Calculated properties

rutile SnO₂, N-Zn pair (NO–ZnSn), charge +2, spin 1/2, about C1 symmetry, nucleus: Sn with 6 O at 2.03 to 2.30 Å, 3.34 Å from the atom with the most spin by hybrid DFT (HSE06) (remark: the isotropic part lacks core polarization) => smallest-magnitude ¹¹⁹Sn A-tensor principal component -41.9 MHz, intermediate-magnitude principal component of the tin-119 hyperfine interaction -42.4 MHz, A(¹¹⁹Sn) principal value (largest in magnitude) -50.3 MHz
polar orthorhombic (Pca21) HfO2 with Er on 6.25% of the cation sites and compensating vacancies on 1.56% of the O sites, clamped to the polar phase's (001) plane at 0% biaxial strain, in its own lowest orientation, one quasi-random Hf30Er2O63 cell by HSE06 on r2SCAN+rVV10 geometries (remark: not checked against measurements; 4f levels left out) => highest occupied energy level vs. that of the ferroelectric Pca2_1 film, aligned on the anions 0.00 eV, conduction band minimum relative to that of the polar Pca21 film (aligned at the anions) 0.00 eV
monoclinic (P21/c) HfO2 with Al on 3.12% of the cation sites and P on 3.12% of the cation sites, stress-free, one quasi-random Hf30AlPO64 cell by DFT (LDA) (remark: not checked against measurements) => minimum pseudocubic lattice parameter 5.059 Å, intermediate edge length of the pseudocubic cell 5.079 Å, long-axis lattice parameter of the pseudocubic cell 5.250 Å
Ti(CH₃)Cl₃/Al₃Ti(110) (Al termination, CH₃CH(CH₂)CH₃ precoverage 3.6 nm⁻²), 1.4 nm² cell by optB88-vdW//rev-vdW-DF2 (remark: the same calculation in rev-vdW-DF2 missed its lab check on clean surfaces) => Ead (negative = bound) -0.77 eV
shorted FeCAP made of (001)-oriented Pca21 Hf₀.₅Zr₀.₅O₂ and Mo(110) electrodes, 8 cation planes thick, ordered alloy, bcc Mo strained to fit the film, abrupt single-domain model, polarization counted from cubic fluorite, with Sc in place of all the outermost cations and 1/2 O removed for each outermost cation at its top interface by r2SCAN+rVV10 (remark: not checked against measurements; such voltages were far off in lab checks, mostly with the wrong sign) => (φn^top − φn^bottom)/e at zero displacement field 0.22 V
adsorbed SiH₃SiH₂ on CoSi(100) (mixed Co/Si termination, CO precoverage 3.4 nm⁻²), 1.17 nm² cell by r2SCAN+rVV10//rev-vdW-DF2 (remark: the same calculation in rev-vdW-DF2 missed its lab check on clean surfaces; the slab's lower magnetic state isn't used) => E_form using SiH₄ gas and H₂ gas as references -2.90 eV, ΔΔE_ads vs. clean surface (positive = weaker binding) -0.10 eV
the reaction SiHBr* → SiBr* + H* on Si-terminated ZrSi2(021) (axes c < a < b) by harmonic transition-state theory on rev-vdW-DF2 (remark: this method missed its lab check on barriers) => lg(k_fwd/s⁻¹) at 200 °C 10.6, lg(k_fwd/s⁻¹) at 300 °C 11.0, lg(k_fwd/s⁻¹) at 400 °C 11.3, log10 of the reverse rate constant in s⁻¹ at 300 °C, per site at unit coverages 5.4
polar orthorhombic (Pca21) HfO2 with Gd on 6.25% of the cation sites and compensating vacancies on 1.56% of the O sites, (111) film at -2% biaxial strain, one quasi-random Hf30Gd2O63 cell, uniform polarization reversal through the tetragonal structure by DFT (LDA) (remark: the same calculation in r2SCAN+rVV10 missed its lab check; real films switch at far lower fields) => Ec,int from the path's maximum slope, forward direction 7.7 MV/cm, intrinsic Ec from the steepest slope of the path (backward) 9.1 MV/cm
amorphous Ta2O5 with 4.7 OH per nm², C atom (in C4H10Al; bonded to 3 H and C; C-C 1.53 Å) of the adsorbed product of the step O-H* + AlEt3 → O-AlEt2* + C2H6, coverage 0.79 per nm² by r2SCAN ΔSCF on r2SCAN+rVV10 geometries (remark: not checked against measurements; one small patch, and a learned potential made the glass; the surface is metastable, as it has a lower form; the product may have lower forms) => shift in carbon 1s binding energy from that of carbon bonded to 3 H and one C in the gas-phase AlEt3 monomer -1.17 eV, C 1s initial-state shift with respect to C bound to 3 H and C in the gas-phase AlEt3 molecule -0.15 eV, final-state relaxation contribution to the C 1s core-level binding-energy shift vs. gaseous AlEt3 (C bonded to 3 H and C) -1.02 eV
zinc interstitial in amorphous Ru₇₀Ta₃₀, relaxed from the largest voids, mean over sites by PBEsol on r2SCAN geometries (remark: not checked against measurements; a learned potential made the glass; some hops end in hardly any well; other atoms move most in some hops) => E_sol(TS) of the lowest-barrier hop, ref. bulk Zn 1.53 eV
a-InGaZnO₄ (6.9 OH/nm²), band of the rock of CH3 bonded to Sn (the higher in wavenumber of 2 such; 3 modes per cell) at the reacting site before the step O-SnMe3* + H2O → O-SnMe2(OH)* + CH4 (earlier: SnMe4 binds at O-H and loses Me as CH4), 1.2 nm² cell by r2SCAN+rVV10 (remark: not checked against measurements; one small patch, and a learned potential made the glass) => IIR per cell (E ⊥ surface) 26 km/mol
thermal ALD of Mo2N on Mo/N-terminated β-Mo2N(001) from Mo(N(CH3)2)4, then N2H4, doses: 10 Pa for 2 s then 100 Pa for 10 s, with 5 s purges by a mean-field microkinetic model on optB88-vdW//rev-vdW-DF2 (worse than guessing on published processes) (remark: this model missed its lab check; the model lacks some of a nitride's states, so a lack of growth may be false; the model has no sink for the precursor's carbon, so any that stays limits growth; saturation is unsure, as dense layers rebuild the surface; self-limited growth, off the film's composition, with solid C favoured) => net Mo growth per cycle at 300 °C 0.67 atoms/nm², net N growth per cycle at 300 °C 0.67 atoms/nm²